DFT results

crystal & symmetry & case & theory & remark & substitution energy [eV] \\
\hline
H2Cu3O2F4 & P2_1/c & N_O, 1 out of 8 & MACE-MPA-0 (machine-learned potential) & not the ground state & 3.32 \\
V4PS8 & F-43m & Cr substituting for V, 1 in 8 & PET-OMat-S (machine-learned potential) & - & 0.52 \\
TiIrCo4 & F-43m & Cu substituting for Co, 1 in 16 & DFT-HSE06 & doubtful: it includes the strain energy of another functional's geometry & -0.27 \\
In3Al3As4Sb2 & P2 & Zn_In (next to 2 As and 2 Sb), 1 out of 6 & WC & doubtful: it includes the strain energy of another functional's geometry & 0.56 \\
NbPd5Al & P4/mmm & Cu substituting for Pd (11-fold site), 1 in 20 & SevenNet-l3i5 (machine-learned potential) & - & 0.86 \\
Na2CaPbCl6 & R3 & Br_Cl (site 2 of 2), 1 out of 18 & WC & doubtful: it includes the strain energy of another functional's geometry & 0.34 \\
MnCN2 & R-3m & Ge_N, 1 out of 16 & r2SCAN+rVV10 & - & 4.96 \\
W2Fe3Al2 & R3m & Ru substituting for Fe (site 3 of 3), 1 in 12 & optB86b-vdW & doubtful: it includes the strain energy of another functional's geometry & 0.13 \\
Hg2ZnTe3 & I-4m2 & Sb_Te (next to 4 Hg), 1 out of 15 & DFT-r2SCAN & - & 1.07 \\
M-YNbO4 & - & Mn_Nb, 1 out of 4 & mBEEF & doubtful: it includes the strain energy of another functional's geometry & 5.35 \\
Zn3STe2 & C222 & Al_Zn (next to 4 Te), 1 out of 12 & DFT-HSE06 & doubtful: it includes the strain energy of another functional's geometry & 1.16 \\
TaCrGaC & P-6m2 & Zr_Ta, 1 out of 8 & SevenNet-0 (machine-learned potential) & - & -0.11 \\
PbSn3Te4 & Cmmm & Bi substituting for Sn (site 1 of 2), 1 in 12 & DFT-HSE06 & doubtful: it includes the strain energy of another functional's geometry & 0.81 \\
HfSeTe & P3m1 & Br_Se (site 1 of 4), 1 out of 16 & DFT (LDA) & doubtful: it includes the strain energy of another functional's geometry & -0.32 \\
SnGeSb4Te8 & - & Bi_Te (site 1 of 4) in a sheet, 1 out of 16 & PET-OMat-S (machine-learned potential) & - & 1.09 \\
Nb3In & Pm-3n & Hf substituting for In, 1 in 8 & mBEEF & doubtful: it includes the strain energy of another functional's geometry & -0.17 \\
Ca8As5Se & I-4 & Bi_As (site 1 of 2), 1 out of 10 & DFT-HSE06 & - & 0.85 \\
Si2CN4 & Pc & vanadium incorporated on the silicon sublattice, 1 out of 8 & DFT-PBEsol & doubtful: it relaxed to a cell whose proportions differ from the given one's by over 8% & 1.83 \\
D022 VAl3 & - & Ir_V, 1 out of 9 & r2SCAN+SOC & - & -0.10 \\
rhombohedral Bi2Se3 & R-3m & S substituting for Se (6-fold site), 1 in 21 & HSE06+D3(BJ) & - & -0.13 \\
AgCuF6 & R-3 & Zn_Cu, 1 out of 4 & DFT-r2SCAN & doubtful: two programs disagree under PBEsol & -1.03 \\
ScOBr & - & Ti substituting for Sc in a sheet, 1 in 8 & MACE-MPA-0+D3(BJ) (machine-learned potential) & - & 1.70 \\
Sr4CaO5 & I4/m & Na_Ca, 1 out of 4 & DFT-r2SCAN & - & 4.62 \\
ZnMoO4 & C2/m & F substituting for O (site 3 of 5), 1 in 16 & DFT-HSE06 & - & 0.23 \\